## Heusler Ni2NbAl
PBE results
atomic volume: 13.5 Å3/atom

## α-CsCl [Pm-3m, No. 221]
HSE06 results
formation energy per atom: -2.05 eV/atom
measured: formation enthalpy = -443 kJ/mol (CsCl type)

## In2BP3O12 [P63/m, No. 176], based on the r2SCAN crystal structure
DD-r2SCANH with spin-orbit coupling results
calculated smallest valence-to-conduction band separation at the same k-point: 8.37 eV

## zincblende AlAs [F-43m, No. 216]
PBE results
highest phonon frequency as q → 0 including the nonanalytic term: 381 cm⁻¹
long-wavelength LO phonon frequency ωLO: 381 cm⁻¹
measured: zone-centre LO phonon = 402 cm⁻¹ (zincblende)